We ran OFR2 on orthorhombic Re$_{2}$TiV$_{9}$ (Cmmm, No. 65) (remark: doubtful: it includes the strain energy of another functional's geometry) and found that its energy of mixing from V3Re and V3Ti in the P4/mmm structure is -1.236 meV/atom.